{"compound": "CaPdO₃", "space_group": "P6₃mc", "method": "PBEsol+DMFT", "maximum dynamically screened moment of a d shell in the paramagnetic state [Bohr magnetons]": 0.027, "max. instantaneous d moment [Bohr magnetons]": 1.105}
{"compound": "HfTiAg2", "space_group": "P4mm", "method": "PBEsol+DMFT", "maximum dynamically screened moment of a d shell in the paramagnetic state [Bohr magnetons]": 0.142, "max. instantaneous d moment [Bohr magnetons]": 1.667, "quasiparticle mass renormalization": 1.096}
{"compound": "W₃VSe₄Te₄", "space_group": "Pmm2", "method": "PBEsol+DMFT", "maximum dynamically screened moment of a d shell in the paramagnetic state [Bohr magnetons]": 0.451, "max. instantaneous d moment [Bohr magnetons]": 1.895, "quasiparticle mass renormalization": 1.323}
{"compound": "VSi₅C₆", "space_group": "P3m1", "method": "PBEsol+DMFT", "maximum dynamically screened moment of a d shell in the paramagnetic state [Bohr magnetons]": 0.341, "max. instantaneous d moment [Bohr magnetons]": 1.708, "quasiparticle mass renormalization": 1.248}
{"compound": "Hf₂Ti₂O", "space_group": "P3̄m1", "method": "PBEsol+DMFT", "maximum dynamically screened moment of a d shell in the paramagnetic state [Bohr magnetons]": 0.202, "max. instantaneous d moment [Bohr magnetons]": 1.666, "quasiparticle mass renormalization": 1.206}
{"compound": "NiWTe", "space_group": "P3m1", "method": "PBEsol+DMFT", "maximum dynamically screened moment of a d shell in the paramagnetic state [Bohr magnetons]": 0.101, "max. instantaneous d moment [Bohr magnetons]": 1.040, "quasiparticle mass renormalization": 1.188}
{"compound": "CoCrF₆", "space_group": "R3̄", "method": "PBEsol+DMFT", "remark": "not the ground state", "maximum dynamically screened moment of a d shell in the paramagnetic state [Bohr magnetons]": 3.868, "max. instantaneous d moment [Bohr magnetons]": 3.884}
{"compound": "Ba₂HfPdO₆", "space_group": "Fm3̄m", "method": "PBEsol+DMFT", "maximum dynamically screened moment of a d shell in the paramagnetic state [Bohr magnetons]": 0.036, "max. instantaneous d moment [Bohr magnetons]": 1.103}
{"compound": "Ti₃SnC", "space_group": "Pm3̄m", "method": "PBEsol+DMFT", "maximum dynamically screened moment of a d shell in the paramagnetic state [Bohr magnetons]": 0.249, "max. instantaneous d moment [Bohr magnetons]": 1.629, "quasiparticle mass renormalization": 1.283}
{"compound": "MnSb₂", "space_group": "I4/mcm", "method": "PBEsol+DMFT", "maximum dynamically screened moment of a d shell in the paramagnetic state [Bohr magnetons]": 3.218, "max. instantaneous d moment [Bohr magnetons]": 3.446}
{"compound": "1T-PdSe₂", "space_group": "P3̄m1", "method": "PBEsol+DMFT", "maximum dynamically screened moment of a d shell in the paramagnetic state [Bohr magnetons]": 0.032, "max. instantaneous d moment [Bohr magnetons]": 0.953, "quasiparticle mass renormalization": 1.035}
{"compound": "Ca2RuZn3", "space_group": "R-3m", "method": "PBEsol+DMFT", "maximum dynamically screened moment of a d shell in the paramagnetic state [Bohr magnetons]": 0.055, "max. instantaneous d moment [Bohr magnetons]": 1.325, "quasiparticle mass renormalization": 1.054}